[DFT-PBEsol] Ni at the Σ3 symmetric tilt boundary with (112) boundary plane and [1-10] tilt axis in fcc Cu, one solute atom per 0.63 nm² (remark: the same calculation in r2SCAN missed its lab check): solute binding energy at the most stable site relative to a substitutional site in bulk Cu, negative if bound = -0.01 eV